Computed values

PBEsol gives BaSrFeSbO6 (F-43m) a volume of 12.9 Å³ per atom. PBEsol gives Tl2PdF3Br (Amm2) a volume of 21.7 Å³ per atom.